Within DFT (r2SCAN), O8PbSrW2 (I-4, #82) is found to have a self-trapped hole (STH) binding energy of 0.38 eV and a hole polaron level above the VBM of 1.14 eV.
N6P3Zn2 (I-43m, #217) was studied in DFT (r2SCAN), where its self-trapped hole (STH) binding energy equals 1.04 eV and its hole polaron level above the VBM equals 2.22 eV.
Zn8(NH2)3(OH)2F11 (P1) was studied in DFT (r2SCAN), where its self-trapped hole (STH) binding energy equals 1.04 eV and its hole polaron level above the VBM equals 2.38 eV.
Within DFT (r2SCAN), Ca4In7O16Rh (Pm, #6) is found to have a self-trapped hole (STH) binding energy of 0.51 eV and a hole polaron level above the VBM of 1.11 eV.
Within DFT (r2SCAN), TlY(C2O4)2·4H2O (I4_1/a, #88) is found to have a self-trapped hole (STH) binding energy of 1.22 eV and a hole polaron level above the VBM of 2.91 eV.
Within DFT (r2SCAN), Ba6Al12O23(O2) (C2) is found to have a self-trapped hole (STH) binding energy of 1.38 eV and a hole polaron level above the VBM of 3.04 eV.
Within DFT (r2SCAN), K4Zn2OS3 (Cm) is found to have a self-trapped hole (STH) binding energy of 0.48 eV and a hole polaron level above the VBM of 1.48 eV.
Within DFT (r2SCAN), Al2BaO8Si2 (P-3, #147) is found to have a self-trapped hole (STH) binding energy of 1.30 eV and a hole polaron level above the VBM of 3.00 eV.
(NH4)2Cd(NH3)2(C2O4)Cl2 (P-1) was studied in r2SCAN+rVV10, where its self-trapped hole (STH) binding energy equals 1.47 eV and its hole polaron level above the VBM equals 3.53 eV.
Within r2SCAN+rVV10, Rb7Ga(BF4)Br7 (R3m) is found to have a self-trapped hole (STH) binding energy of 1.43 eV and a hole polaron level above the VBM of 3.02 eV.
Within r2SCAN+rVV10, CO2 (P4_2/mnm, #136) is found to have a self-trapped hole (STH) binding energy of 0.04 eV and a hole polaron level above the VBM of 0.53 eV.
Within DFT (r2SCAN), ScIn3O6 (R-3) is found to have a self-trapped hole (STH) binding energy of 0.46 eV and a hole polaron level above the VBM of 1.35 eV.
HfO6SiSr2 (Fm-3m, #225) was studied in DFT (r2SCAN), where its self-trapped hole (STH) binding energy equals 0.25 eV and its hole polaron level above the VBM equals 1.16 eV.
HfTiO4 (P2/c) was studied in DFT (r2SCAN), where its self-trapped hole (STH) binding energy equals 0.53 eV and its hole polaron level above the VBM equals 1.66 eV.
Within DFT (r2SCAN), ClGaH2O2 (P1, #1) is found to have a self-trapped hole (STH) binding energy of 1.23 eV and a hole polaron level above the VBM of 3.02 eV.
Sc2W3O12 (Pbcn) was studied in r2SCAN+rVV10, where its self-trapped hole (STH) binding energy equals 0.57 eV and its hole polaron level above the VBM equals 1.50 eV.